DFT results

Crystal	Functional	Remark	Result
melt-quenched amorphous (Ta2O5)0.449(ZrO2)0.391(SiO2)0.087(BaO)0.072	r2SCAN with HSE06's shift	a learned potential made the glass	calculated band gap energy by the Tauc method 4.84 eV; refractive index at a wavelength of 633 nm 2.059
amorphous Ge27As22Se27Te24	r2SCAN with HSE06's shift	a learned potential made the glass; this method failed a lab check: Tauc gap, between like materials	calculated band gap energy by the Tauc method 0.912 eV
melt-quenched amorphous Si0.91Sr0.09O0.472N0.959	r2SCAN with HSE06's shift	a learned potential made the glass	calculated band gap energy by the Tauc method 4.74 eV; refractive index at a wavelength of 633 nm 1.881
melt-quenched amorphous Ge7Se69S24	r2SCAN with HSE06's shift	a learned potential made the glass; this method failed a lab check: Tauc gap, between like materials	calculated band gap energy by the Tauc method 1.75 eV
melt-quenched amorphous (HfO2)0.795(Al2O3)0.108(Y2O3)0.096	r2SCAN with HSE06's shift	a learned potential made the glass	calculated band gap energy by the Tauc method 5.55 eV; refractive index at a wavelength of 633 nm 2.034
melt-quenched amorphous Sn15Ge21Te53Se11	r2SCAN with HSE06's shift	a learned potential made the glass; this method failed a lab check: Tauc gap, between like materials	calculated band gap energy by the Tauc method 0.404 eV
melt-quenched amorphous (SnO2)0.528(ZnO)0.228(WO3)0.207(Ga2O3)0.036	r2SCAN with HSE06's shift	a learned potential made the glass	calculated band gap energy by the Tauc method 3.39 eV; refractive index at a wavelength of 633 nm 2.033
melt-quenched amorphous (In2O3)0.496(Al2O3)0.185(SnO2)0.319	r2SCAN with HSE06's shift	a learned potential made the glass	calculated band gap energy by the Tauc method 2.44 eV; refractive index at a wavelength of 633 nm 2.029
amorphous Si39Ti31Nb30 oxide	r2SCAN with HSE06's shift	a learned potential made the glass	calculated band gap energy by the Tauc method 4.44 eV; refractive index at a wavelength of 633 nm 1.897
melt-quenched amorphous (TiO2)0.39(HfO2)0.31(SiO2)0.3	r2SCAN with HSE06's shift	a learned potential made the glass	calculated band gap energy by the Tauc method 4.36 eV; refractive index at a wavelength of 633 nm 1.994
melt-quenched amorphous (HfO2)0.529(Sc2O3)0.265(Ta2O5)0.206	r2SCAN with HSE06's shift	a learned potential made the glass	calculated band gap energy by the Tauc method 5.00 eV; refractive index at a wavelength of 633 nm 2.110
melt-quenched amorphous (Al2O3)0.664(B2O3)0.206(ZrO2)0.131	r2SCAN with HSE06's shift	a learned potential made the glass	calculated band gap energy by the Tauc method 5.63 eV; refractive index at a wavelength of 633 nm 1.678
amorphous Ti29Bi21La19Te31 oxide	r2SCAN with HSE06's shift	a learned potential made the glass	calculated band gap energy by the Tauc method 3.82 eV; refractive index at a wavelength of 633 nm 2.209
melt-quenched amorphous (SiO2)0.75(Na2O)0.206(B2O3)0.044	r2SCAN with HSE06's shift	a learned potential made the glass	calculated band gap energy by the Tauc method 5.93 eV; refractive index at a wavelength of 633 nm 1.491
melt-quenched amorphous Al0.59Zr0.26Hf0.1Si0.05O0.749N0.638	r2SCAN with HSE06's shift	a learned potential made the glass	calculated band gap energy by the Tauc method 3.64 eV; refractive index at a wavelength of 633 nm 2.153
melt-quenched amorphous (HfO2)0.876(Ta2O5)0.124	r2SCAN with HSE06's shift	a learned potential made the glass	calculated band gap energy by the Tauc method 4.99 eV; refractive index at a wavelength of 633 nm 2.098
amorphous Al71Mg20Y9 oxide	r2SCAN with HSE06's shift	a learned potential made the glass	calculated band gap energy by the Tauc method 5.33 eV; refractive index at a wavelength of 633 nm 1.692
amorphous Al55Si40B5 oxide	r2SCAN with HSE06's shift	a learned potential made the glass	calculated band gap energy by the Tauc method 6.22 eV; refractive index at a wavelength of 633 nm 1.577
melt-quenched amorphous (Ta2O5)0.468(Y2O3)0.333(SiO2)0.198	r2SCAN with HSE06's shift	a learned potential made the glass	calculated band gap energy by the Tauc method 5.02 eV; refractive index at a wavelength of 633 nm 2.003
melt-quenched amorphous (ZrO2)0.81(La2O3)0.19	r2SCAN with HSE06's shift	a learned potential made the glass	calculated band gap energy by the Tauc method 5.19 eV; refractive index at a wavelength of 633 nm 2.140
melt-quenched amorphous (La2O3)0.575(ZrO2)0.333(Nb2O5)0.092	r2SCAN with HSE06's shift	a learned potential made the glass	calculated band gap energy by the Tauc method 4.73 eV; refractive index at a wavelength of 633 nm 2.114
melt-quenched amorphous As10Te13Se77	r2SCAN with HSE06's shift	a learned potential made the glass; this method failed a lab check: Tauc gap, between like materials	calculated band gap energy by the Tauc method 1.18 eV
melt-quenched amorphous (SnO2)0.699(Al2O3)0.093(ZnO)0.142(HfO2)0.066	r2SCAN with HSE06's shift	a learned potential made the glass	calculated band gap energy by the Tauc method 2.71 eV; refractive index at a wavelength of 633 nm 2.023
melt-quenched amorphous (SiO2)0.75(B2O3)0.125(P2O5)0.125	r2SCAN with HSE06's shift	a learned potential made the glass	calculated band gap energy by the Tauc method 7.43 eV; refractive index at a wavelength of 633 nm 1.468